1. orthorhombic MoAu5 [Cmmm, no. 65]: HSE06 (remark: not the ground state; without LO-TO splitting) top zone-centre optical mode 167 cm^-1
2. monoclinic Na6Al2As3P [Cm, no. 8]: HSE06 calculated Eg 1.78 eV
3. trigonal Ti2N (dititanium nitride) [P-3m1, no. 164], in the unit cell of Hf2N: PBEsol lowest optical phonon frequency at Γ (imaginary shown as negative) 191.9 cm^-1, electron-phonon coupling strength λ 0.650, electronic MFP λe (T = 300 K) 1.891 nm
4. CuAu2Ag6Sn3 [C2/m]: PBEsol volume 17.8 A^3/atom
5. W3VCN [Imm2]: MACE-MPA-0 (machine-learned potential) E_form -0.15 eV per atom
6. tetragonal YRuGe3 [I4mm, no. 107]: HSE06 calculated Eg 0.00 eV
7. orthorhombic Nb2Au3 [Immm, no. 71]: HSE06 bulk modulus 185 GPa
8. monoclinic Ba2SiSe4 [P2_1/m, no. 11]: r2SCAN E_form -1.71 eV per atom